Computed values

DFT-PBEsol gives randomly located silicon vacancy defects (V_Si) in hexagonal VSi2 (P6222, hexagonal) (9% of Si sites, equivalent to 5.8 per 100 total lattice sites) a typical spacing from one vanadium atom to the closest other vanadium atom of 3.03 Å, a typical nearest-neighbor distance from V to Si of 2.45 Å and a typical spacing from one silicon atom to the closest other silicon atom of 2.45 Å.